Computed values

When an H atom (neighbours Ga at 1.62 Å (which has 3 O), Ga at 1.84 Å (3 O); nearest O at 2.83 and 2.90 Å) at an O vacancy holding one H (charge 0; as H on metal; the missing O was bonded to 2 Ga and 1 Zn; nearest metals Ga at 1.8 Å, Ga at 1.9 Å, Zn at 2.6 Å, Ga at 3.5 Å and Zn at 3.6 Å) in amorphous In-Ga-Zn oxide (In:Ga:Zn = 1:3:2) is calculated with LAK on r²SCAN geometries (remark: not checked against measurements; a learned potential made the glass; this form is never the stable one in HSE06), the isotropic ¹H hyperfine coupling is -0.6 MHz, the principal ¹H hyperfine value (smallest in size) is -12.3 MHz, the principal ¹H hyperfine value (middle in size) is -12.5 MHz and the principal ¹H hyperfine value (largest in size) is 23.0 MHz.